First-principles data

RPBE//rev-vdW-DF2 run on the reaction RuOF4* → RuF4* + O* on Ru(0001) precovered with 11.8 Si per nm², 1.02 nm² cell (remark: the surface itself rearranges; an adsorbed state may be short-lived; it may split as it lands; the layer has a lower arrangement that the search missed; no saddle was found on the path; further bonds break past the saddle) finished: barrier along the proposed path, relative to the adsorbed reactant = 0.00 eV
r²SCAN+rVV10 run on phosphorus- and lithium-doped TiO2 anatase (3 P and 1 Li in place of titanium in 16 formula units), lowest arrangement found, stress-free, space group P1 (remark: not checked against measurements) finished: O contribution to the valence band maximum = 0.96, Ti-projected weight of the conduction band edge = 0.95, O-projected weight of the conduction band edge = 0.05
r²SCAN+rVV10 on rev-vdW-DF2 geometries run on bare GaN(10-10) surface, ordered monolayer of the phosphonic acid C4H11O3P (R-PO(OH)2 → RPO3H* + H*, R = butyl, H* on a surface anion) (remark: not checked against measurements; a small difference, which magnifies errors; at one density or more, protons moved, so the layer isn't quite the equation's product) finished: reaction energy per additional molecule as coverage goes from 2.43 to 3.04 nm⁻² (negative if favourable) = -6.2 eV, reaction energy per additional molecule as coverage goes from 3.04 to 4.06 nm⁻² (negative if favourable) = -2.0 eV
r²SCAN+rVV10 run on rutile SnO2(110) fluorinated to a coverage of 9.3 F atoms/nm², reaction Sn* + 4 F* + 3 Al(CH3)3(g) → Sn vacancy + SnF(CH3)3(g) + 3 AlF(CH3)2(g) at a top Sn atom (originally bonded to 5 O and 1 F), 1.29 nm² cell (remark: this method missed its lab check on which materials etch; sensitive to the slab's thickness) finished: overall energy of reaction per atom etched = 1.60 eV
PBEsol on HSE06 geometries run on HfSiO4 (space group I41/amd), La on Hf's site next to a vacancy of O, charge -2, spin 1/2, about Cs symmetry, nucleus: O with 1 Si at 1.62 Å, 1 Hf at 2.08 Å and 1 La at 2.48 Å, 5.16 Å from the atom with the most spin, mean of 2 alike finished: isotropic hyperfine interaction with the oxygen-17 nucleus = -8.51 MHz, anisotropic ¹⁷O hyperfine coupling constant b (A∥ = a + 2b) = -1.84 MHz, oxygen-17 quadrupole coupling constant (QCC) = -3.59 MHz, spin-up minus spin-down electron count in the atom's Voronoi cell = 0.027 electrons
optB88-vdW//rev-vdW-DF2 run on CH3C(CH2)CH3/θ-CuAl2(001) (Al termination, N precoverage 8.2 nm⁻²), 1.46 nm² cell (remark: the same calculation in rev-vdW-DF2 missed its lab check on clean surfaces; the surface itself rearranges; the layer rearranges into a higher form than its reference, and a lower one may exist; the layer has a lower arrangement that the search missed; the search may have missed a lower arrangement of the layer; may include a further rebuilding of the surface) finished: binding energy to the surface (negative if bound) = -1.58 eV, ΔE_ads relative to the clean surface (positive = weaker adsorption) = -0.54 eV
DD-r²SCAN + one-dimensional multiphonon theory with HSE06 coupling run on Si-I, Ga substitutional neighboring a B substitutional, net spin 1 μB at charge -1 and 0 μB at charge -2 (remark: the pair isn't bound at some charges; the carrier changes its orbital on the way; from an extrapolated curve; other routes probably dominate; such values missed their lab check badly, and real capture can be far faster) finished: direct MPE electron capture cross section at 300 K (initial charge -1) = 3.1e-20 cm²
G0W0@ωB97X-D3(BJ)//ωB97X-D3(BJ) run on gaseous 2-C4F8, name: (E)-octafluoro-2-butene (remark: not checked against measurements) finished: binding energy of occupied level 17 counted down from the HOMO, degenerate levels counted once = 27.4 eV, binding energy of occupied level 18 counted down from the HOMO, degenerate levels counted once = 39.0 eV, binding energy of occupied level 19 counted down from the HOMO, degenerate levels counted once = 39.8 eV
optB88-vdW//rev-vdW-DF2 run on reaction Rh(acac)(cod)* → Rh(cyclo[CH2CH2CHCHCH2CHCHCH])(acac)* + H* on Rh(211) precovered with 7.9 O per nm², 1.78 nm² cell, acac: acetylacetonate, cod: 1,5-cyclooctadiene (remark: the same calculation in rev-vdW-DF2 missed its lab check on clean surfaces' barriers; the surface itself rearranges; the barrier may be too high, as the path starts above the reactants' lowest state) finished: transition-state energy relative to the adsorbed reactant = 1.17 eV
harmonic transition-state theory on optB88-vdW//rev-vdW-DF2 run on the reaction HCOOH* → HCO* + OH* on Mo(321) precovered with 1.2 PhEt per nm², 1.67 nm² cell, PhEt: ethylbenzene (remark: the same calculation in rev-vdW-DF2 missed its lab check on clean surfaces' barriers; any barrier to entering the layer is left out) finished: log10 of the reactive uptake coefficient at 300 °C, excluding site blocking by the layer = 0.0
LAK on r²SCAN geometries run on In-Ga-O in the amorphous phase (In:Ga at. ratio 1:2), O atom (neighbours Ga at 1.79 Å (which has 4 O), In at 2.06 Å (4 O), In at 2.19 Å (6 O); 2.96 Å from the defect) at an O vacancy (charge +1; the missing O was bonded to 1 In and 2 Ga; nearest metals Ga at 2.0 Å, In at 2.0 Å, Ga at 2.5 Å, Ga at 3.0 Å and Ga at 3.4 Å) (remark: not checked against measurements; a learned potential made the glass; this form is never the stable one in HSE06) finished: oxygen-17 isotropic hyperfine coupling (HFC) = -63.6 MHz, smallest-magnitude principal value of the ¹⁷O hyperfine tensor = -53.8 MHz, ¹⁷O hyperfine tensor eigenvalue of second-largest magnitude = -54.5 MHz, largest-magnitude principal value of the ¹⁷O hyperfine tensor = -82.5 MHz
LDA run on wurtzite ZnO doped with 25% Be on the cation sites, (0001) film at -3% biaxial strain, one quasi-random Zn36Be12O48 cell, lowest unconstrained path found for polarization reversal in 48 formula units (remark: not checked against measurements) finished: ferroelectric switching energy barrier = 55.0 meV per formula unit
r²SCAN on HSE06 geometries run on alpha-Al2O3 (space group R-3c), interstitial Rh, charge 0, spin 1/2, about C1 symmetry, nucleus: O with 4 Al at 1.82 to 2.20 Å and 1 Rh at 2.10 Å, 2.1 Å from the atom with the most spin (remark: in a test radical the isotropic part was over 25% off the all-electron value) finished: isotropic hyperfine interaction with the oxygen-17 nucleus = -38.8 MHz, anisotropic ¹⁷O hyperfine coupling constant b (A∥ = a + 2b) = -11.2 MHz
PBEsol run on Mn substituting for Mo at the coincidence interface of tetragonal MoSi2(110) with Si-terminated 3C-SiC(111), one solute atom per 0.71 nm², matched at 4:9 surface cells, rotated by 0.1°, SiC strained by -2% and -2.3% (remark: not checked against measurements; an idealized interface, with no sites tried inside the SiC) finished: segregation energy at the most stable site, relative to a substitutional site in bulk MoSi2 (negative = favorable segregation) = -1.27 eV
CCSD(T)//ωB97X-D3(BJ) run on exchange reaction HfH2I2(g) + SiH4(g) → HfH3I(g) + SiH3I(g) (remark: not checked against measurements) finished: H(products) − H(reactants) at 298 K = 135.1 kJ mol⁻¹
HSE06 on r²SCAN+rVV10 geometries run on polar orthorhombic (Pca21) Hf0.5Zr0.5O2 with Sc on 12.5% of the cation sites and Mo on 6.25% of the cation sites, stress-free, one quasi-random Hf13Zr13Sc4Mo2O64 cell, lowest unconstrained path found for polarization reversal in 32 formula units (remark: not checked against measurements) finished: ferroelectric switching energy barrier = 18.0 meV per formula unit
LAK on r²SCAN geometries run on In-Ga-O in the amorphous phase (In:Ga at. ratio 1:5), O atom (bonded to 1 In and 2 Ga at 1.82 to 2.23 Å), defect-free, quenched sample 5 (remark: such values missed their lab check; a learned potential made the glass) finished: ¹⁷O quadrupolar coupling constant C_Q = 5.42 MHz
transition-state theory on r²SCAN+rVV10 run on α-cristobalite SiO2(101) with 4.9 single silanols per nm², reaction O-Ta(NMe2)4* + H2 → O-TaH(NMe2)3* + HNMe2 (co-reactant's ligand exchange; following O-H* + Ta(NMe2)5 → O-Ta(NMe2)4* + HNMe2; the grafted Ta is bonded to one O of the surface), 1.63 nm² cell (remark: this method missed its lab check on barriers) finished: log10 of the pseudo-first-order rate constant (s⁻¹) for reaction of a free site with the gas at 1 Torr and 100 °C = -8.4, log10 of the pseudo-first-order rate constant (s⁻¹) for reaction of a free site with the gas at 1 Torr and 200 °C = -5.9, log10 of the pseudo-first-order rate constant (s⁻¹) for reaction of a free site with the gas at 1 Torr and 300 °C = -4.2, log10 of the pseudo-first-order rate constant (s⁻¹) for reaction of a free site with the gas at 1 Torr and 400 °C = -3.1
r²SCAN run on In-Ga-O in the amorphous phase (In:Ga at. ratio 3:1), 15 non-hydroxyl O atoms (those within 4 Å of the defect) at interstitial H (charge +1; as a hydroxyl; nearest metals In at 2.6 Å, In at 2.6 Å, In at 2.6 Å, In at 2.8 Å and In at 3.2 Å) (remark: not checked against measurements; a learned potential made the glass; includes a lasting rearrangement of the glass; without the cell's charged background, about 0.2 eV higher per unit of positive charge) finished: average initial-state O 1s core-level binding energy shift relative to the same atoms in the defect-free structure = 0.06 eV
TASK run on O_i near the a-Al2O3/a-SiO2 interface, 0.1 Å into the amorphous SiO2 from interface 2, bonded to 1 Al + 1 O at charge +1, bonded to 3 Al at charge -2 (remark: one site in one model; shallow levels aren't counted) finished: stable charge state at the a-Al2O3 VBM = 1 e, stable charge state at the CBM of amorphous Al2O3 = -2 e
r²SCAN run on amorphous In2O3, In atom (bonded to 6 O; 2.75 Å from the defect) at interstitial H (charge +1; as a hydroxyl; nearest metals In at 2.4 Å, In at 2.7 Å, In at 2.8 Å, In at 2.9 Å and In at 3.7 Å) (remark: such values missed their lab check, which had only other elements; a learned potential made the glass) finished: quadrupole coupling constant C_Q of ¹¹⁵In = 179 MHz, EFG asymmetry parameter η = 0.88
r²SCAN run on Co atom inserted into amorphous Y2O3, charge +3, Fermi level at mid-gap, mean over cells' lowest sites (remark: not checked against measurements; a learned potential made the glass; the glass settled further in some cells) finished: solution energy referenced to bulk Co = 2.04 eV, solution energy relative to a free Co atom = -2.58 eV
r²SCAN+rVV10//rev-vdW-DF2 run on NiCp2 adsorbed on Ni/Si-terminated NiSi(111) precovered with 5.2 Cl per nm², 1.54 nm² cell (remark: the same calculation in rev-vdW-DF2 missed its lab check on clean surfaces; the layer rearranges into a higher form than its reference, and a lower one may exist; the search may have missed a lower arrangement of the layer) finished: binding energy to the surface (negative if bound) = -1.03 eV, ΔE_ads relative to the clean surface (positive = weaker adsorption) = 0.74 eV
r²SCAN run on zincblende GaP (space group F-43m), interstitial H atom, net spin 0 μB at charge +1 and 1 μB at charge 0, in a metastable form at charge 0 (remark: one charge is never the lowest (negative U); other motions may carry the capture; such barriers missed their lab check, and real ones can be far lower) finished: activation barrier for capture of an electron at charge +1, Marcus model = 0.04 eV